DFT results

1. Ca2MgO3 (P-3m1): diffusion Monte Carlo on cohesion (with LDA's fixed nodes, against r2SCAN) DMC correction to the cohesive energy -0.18 eV/atom
2. SbB3O6 (C2, no. 5): diffusion Monte Carlo on cohesion (with LDA's fixed nodes, against r2SCAN+rVV10) DMC correction to the cohesive energy -0.16 eV/atom
3. Be4AlHC2O (P63mc): diffusion Monte Carlo on cohesion (with LDA's fixed nodes, against r2SCAN) DMC correction to the cohesive energy -0.20 eV/atom
4. TeO2F2 (P21/c): diffusion Monte Carlo on cohesion (with LDA's fixed nodes, against r2SCAN+rVV10) DMC correction to the cohesive energy -0.43 eV/atom
5. MgAl2SiC3 (Pnma, no. 62): diffusion Monte Carlo on cohesion (with LDA's fixed nodes, against r2SCAN) DMC correction to the cohesive energy -0.07 eV/atom
6. Be4P2Te (I-4m2, no. 119): diffusion Monte Carlo on cohesion (with LDA's fixed nodes, against r2SCAN+rVV10) DMC correction to the cohesive energy -0.34 eV/atom
7. β-Mg3As2: diffusion Monte Carlo on cohesion (with LDA's fixed nodes, against r2SCAN) DMC correction to the cohesive energy -0.13 eV/atom
8. PNF2 (Cmc21): diffusion Monte Carlo on cohesion (with LDA's fixed nodes, against r2SCAN+rVV10) DMC correction to the cohesive energy -0.10 eV/atom